First-principles data

compound; symmetry; functional; result
Nb3 Rh2 V3; Pmm2; DFT-r2SCAN; "mean Bader charge (Nb) 0.61 e; mean Bader charge (V) 0.66 e; mean Bader charge (Rh) -1.90 e"
ZrPd2Zn3; P6/mmm; DFT-r2SCAN; "mean Bader charge (Zr) 1.63 e; mean Bader charge (Pd) -0.90 e; mean Bader charge (Zn) 0.06 e"
Ge1 Rh2 V1; Cmcm; DFT-r2SCAN; "mean Bader charge (Rh) -0.69 e; mean Bader charge (V) 1.20 e; mean Bader charge (Ge) 0.18 e"
Mo1 Sn1 Ti2; P4/mmm; DFT-r2SCAN; "mean Bader charge (Ti) 1.09 e; mean Bader charge (Mo) -0.97 e; mean Bader charge (Sn) -1.21 e"
Mg2NbIr5B2; P4/mbm; DFT-r2SCAN; "mean Bader charge (Mg) 1.67 e; mean Bader charge (Nb) 1.46 e; mean Bader charge (Ir) -1.00 e; mean Bader charge (B) 0.11 e"
Ir2 Pd1 Sc4; R-3m; DFT-r2SCAN; "mean Bader charge (Sc) 1.55 e; mean Bader charge (Ir) -2.50 e; mean Bader charge (Pd) -1.20 e"
CmB3O6; C2/c; DFT-r2SCAN; "mean Bader charge (Cm) 2.27 e; mean Bader charge (B) 2.44 e; mean Bader charge (O) -1.60 e"
N2 Pt1 Zr4; Cmcm; DFT-r2SCAN; "mean Bader charge (Zr) 1.60 e; mean Bader charge (Pt) -2.46 e; mean Bader charge (N) -1.97 e"
I5 Na1 Tl4; Immm; r2SCAN+rVV10; "mean Bader charge (Na) 0.87 e; mean Bader charge (Tl) 0.58 e; mean Bader charge (I) -0.64 e"
Mg1 O6 Te1 Zn2; C2/c; DFT-r2SCAN; "mean Bader charge (Mg) 1.76 e; mean Bader charge (Zn) 1.36 e; mean Bader charge (Te) 3.44 e; mean Bader charge (O) -1.32 e"
As1 Cr2 H1 K2 O10; P32; DFT-r2SCAN; "mean Bader charge (K) 0.90 e; mean Bader charge (Cr) 2.17 e; mean Bader charge (H) 0.67 e; mean Bader charge (As) 2.84 e; mean Bader charge (O) -0.97 e"
Ca2 Cu3 Ge1; P63/mmc; DFT-r2SCAN; "mean Bader charge (Ca) 1.30 e; mean Bader charge (Cu) -0.54 e; mean Bader charge (Ge) -0.98 e"
Sn4 V6 Y1; R-3m; DFT-r2SCAN; "mean Bader charge (Y) 1.55 e; mean Bader charge (V) 0.51 e; mean Bader charge (Sn) -1.15 e"
Mn1 O5 Sr2 Ti1; Ima2; r2SCAN+U; "mean Bader charge (Sr) 1.59 e; mean Bader charge (Mn) 1.40 e; mean Bader charge (Ti) 2.35 e; mean Bader charge (O) -1.39 e"
Fe2 Mn1 Pt1; I4/mmm; DFT-r2SCAN; "mean Bader charge (Mn) 0.71 e; mean Bader charge (Fe) 0.33 e; mean Bader charge (Pt) -1.37 e"
Rh3InAl2; P4/mmm; DFT-r2SCAN; "mean Bader charge (Rh) -1.59 e; mean Bader charge (In) 0.61 e; mean Bader charge (Al) 2.08 e"
Bi1 O6 V1 Zn2; P-1; DFT-r2SCAN; "mean Bader charge (Bi) 1.99 e; mean Bader charge (Zn) 1.36 e; mean Bader charge (V) 2.25 e; mean Bader charge (O) -1.16 e"
CH3CoNa3O7P2; P21/m; r2SCAN+rVV10; "mean Bader charge (Na) 0.88 e; mean Bader charge (Co) 1.40 e; mean Bader charge (H) 0.22 e; mean Bader charge (C) -1.32 e; mean Bader charge (P) 3.67 e; mean Bader charge (O) -1.53 e"
C21H15F2NO; P21; r2SCAN+rVV10; "mean Bader charge (C) 0.14 e; mean Bader charge (H) 0.06 e; mean Bader charge (O) -1.17 e; mean Bader charge (N) -1.27 e; mean Bader charge (F) -0.68 e"
Au4 La2 Mg1 Si3; P-4m2; DFT-r2SCAN; "mean Bader charge (La) 1.62 e; mean Bader charge (Mg) 1.56 e; mean Bader charge (Au) -1.33 e; mean Bader charge (Si) 0.17 e"
KAuIn3; I4mm; DFT-r2SCAN; "mean Bader charge (K) 0.76 e; mean Bader charge (Au) -1.01 e; mean Bader charge (In) 0.08 e"
Co2AuSi4; R-3m; DFT-r2SCAN; "mean Bader charge (Co) -0.98 e; mean Bader charge (Au) -0.53 e; mean Bader charge (Si) 0.62 e"
Zn7 Zr2; R-3m; DFT-r2SCAN; "mean Bader charge (Zr) 1.32 e; mean Bader charge (Zn) -0.38 e"
Co1 Mg1 Pt2; P4/mmm; DFT-r2SCAN; "mean Bader charge (Mg) 1.61 e; mean Bader charge (Co) 0.62 e; mean Bader charge (Pt) -1.12 e"